ordered In0.5Al0.25Ga0.25As0.5Sb0.5 (space group Pm), (001) biaxial strain, ε = -3% by DFT-LDA → ΔE vs. the undeformed cell 16.76 meV per atom, mean in-plane stress (negative in compression) -3.297 GPa
wurtzite BeTe (space group P63mc), +0.75% biaxial strain in the (11-20) plane by GFN1-xTB (tight binding) → ΔE vs. the undeformed cell 1.494 meV per atom, mean in-plane stress (negative in compression) 1.473 GPa
beta-vanadium pentoxide (space group P2_1/m), (001) biaxial strain, ε = +2.4% by r²SCAN+rVV10 → ΔE vs. the undeformed cell 10.09 meV per atom, mean in-plane stress (negative in compression) 5.699 GPa
β-Ga2O3 (space group C2/m), +1% biaxial strain in the (001) plane by DFT-LDA → ΔE vs. the undeformed cell 2.195 meV per atom, mean in-plane stress (negative in compression) 3.376 GPa
H2HgNCl (space group Pmma), +1% strain along the [010] axis, no transverse cell relaxation by MACE-MPA-0+D3(BJ) (machine-learned potential) → ΔE vs. the undeformed cell 0.216 meV per atom, uniaxial stress σ (positive in tension) 0.441 GPa
SnGe4C (space group I-4m2), (001) biaxial strain, ε = +1.5% by DFT (PBEsol) → ΔE vs. the undeformed cell 2.768 meV per atom, mean in-plane stress (negative in compression) 1.632 GPa
ordered MgS0.2Se0.8 (space group I4/mmm), (001) biaxial strain, ε = -0.75% by DFT (PBEsol) → ΔE vs. the undeformed cell 1.090 meV per atom, mean in-plane stress (negative in compression) -1.161 GPa
dicopper tin trisulfide (space group Imm2), (001) biaxial strain, ε = -1% by MACE-MPA-0 (machine-learned potential) → ΔE vs. the undeformed cell 0.788 meV per atom, mean in-plane stress (negative in compression) -0.629 GPa
tin telluride (space group R-3m), (0001) biaxial strain, ε = +1.5% by optPBE-vdW → ΔE vs. the undeformed cell 2.927 meV per atom, mean in-plane stress (negative in compression) 0.861 GPa
Ba2Cu2Cd2S5 (space group C2/m), +2% [001] uniaxial strain by r²SCAN+rVV10 → ΔE vs. the undeformed cell 1.762 meV per atom, uniaxial stress σ (positive in tension) 1.187 GPa
ZnSiN2 (space group I-42d), +3% biaxial strain in the (110) plane, other dimensions held by DFT (PBEsol) → ΔE vs. the undeformed cell 27.57 meV per atom, mean in-plane stress (negative in compression) 13.52 GPa
MgZnGeS4 (space group I-4), +2.4% [110] uniaxial strain by DFT (r2SCAN) → ΔE vs. the undeformed cell 2.509 meV per atom, uniaxial stress σ (positive in tension) 1.521 GPa
Mg3BN3 (space group P4/mmm), +1.5% biaxial strain in the (001) plane by PET-OMat-S (machine-learned potential) → ΔE vs. the undeformed cell 3.600 meV per atom, mean in-plane stress (negative in compression) 3.421 GPa
Sr2CuInO3S (space group P4/nmm), +0.8% biaxial strain in the (001) plane by r²SCAN+D3(BJ)-ATM → ΔE vs. the undeformed cell 1.208 meV per atom, mean in-plane stress (negative in compression) 1.494 GPa
Ba4BiAsO8 (space group Cmmm), -0.75% [100] uniaxial strain by r²SCAN+D3(BJ)+SOC → ΔE vs. the undeformed cell 0.393 meV per atom, uniaxial stress σ (positive in tension) -1.020 GPa
ordered Cd0.6Zn0.4Te (space group R3m), -1.5% [11-20] uniaxial strain by Stillinger-Weber (force field) → ΔE vs. the undeformed cell 1.364 meV per atom, uniaxial stress σ (positive in tension) -0.911 GPa